Simulation summary

yttrium- and molybdenum-doped TiO₂ anatase (2 Y and 1 Mo in place of titanium in 16 formula units), energetically preferred among sampled configurations, mechanically free, P1 structure by r2SCAN+rVV10 (remark: not checked against measurements) -> O contribution to the valence band maximum 0.95, fraction of Mo character at the bottom of the conduction band 0.41, fraction of Ti character at the bottom of the conduction band 0.40, fraction of O character at the bottom of the conduction band 0.16
Ruddlesden-Popper Sr₅Ti₄O₁₃ with Sr-site Pb substitution (x = 4/2 per formula unit), lowest-energy configuration found, relaxed to zero stress, space group P1̄ by r2SCAN+rVV10 (remark: not checked against measurements) -> O contribution to the valence band maximum 0.76, Pb contribution to the valence band maximum 0.22, fraction of Ti character at the bottom of the conduction band 0.90, fraction of O character at the bottom of the conduction band 0.07
(Zn, F) co-doped rutile TiO₂ with 1 Zn replacing Ti and 2 F replacing O in 16 formula units, lowest-energy configuration found, relaxed to zero stress, space group C2/m by r2SCAN+rVV10 (remark: not checked against measurements) -> O contribution to the valence band maximum 0.96, fraction of Ti character at the bottom of the conduction band 0.96
rock-salt MgO with 1 Li on Mg sites and 1 F on O sites in a 16-formula-unit supercell, lowest-energy configuration found, relaxed to zero stress, space group I4mm by r2SCAN+rVV10 (remark: not checked against measurements) -> O contribution to the valence band maximum 0.97, fraction of Mg character at the bottom of the conduction band 0.48, fraction of O character at the bottom of the conduction band 0.47
periodic anatase TiO₂/SiO₂ (100) heterostructure, alternating 2 and 1 cation planes, zero stress, space group P1 by r2SCAN+rVV10 (remark: not checked against measurements) -> O contribution to the valence band maximum 0.97, fraction of Ti character at the bottom of the conduction band 0.93, fraction of O character at the bottom of the conduction band 0.07
rock-salt BaO with 1 Ca for Ba in 16 formula units, stress-free, space group R3m by r2SCAN+rVV10 (remark: not checked against measurements) -> O contribution to the valence band maximum 0.86, Ba contribution to the valence band maximum 0.14, fraction of Ba character at the bottom of the conduction band 0.92
Pb-doped CaTiO₃ perovskite (6 Pb replacing Ca per 8 f.u.), one quasi-random cell, stress-free, space group Pmm2 by r2SCAN+rVV10 (remark: not checked against measurements; functionals give different forms of the perovskite cell) -> O contribution to the valence band maximum 0.64, Pb contribution to the valence band maximum 0.33, fraction of Ti character at the bottom of the conduction band 0.98
perovskite SrTiO₃/CaTiO₃ (110) superlattice, 3 and 1 cation planes in turn, stress-free, space group Pnc2 by r2SCAN+rVV10 (remark: not checked against measurements) -> O contribution to the valence band maximum 0.97, fraction of Ti character at the bottom of the conduction band 0.94
BaTiO₃-based perovskite alloy with 2 La on the Ba sublattice and 2 Sc on the Ti sublattice per 8 formula units, stress-free monoclinic Cm structure, one SQS configuration by r2SCAN+rVV10 (remark: not checked against measurements) -> O contribution to the valence band maximum 0.98, fraction of Ti character at the bottom of the conduction band 0.87, fraction of O character at the bottom of the conduction band 0.10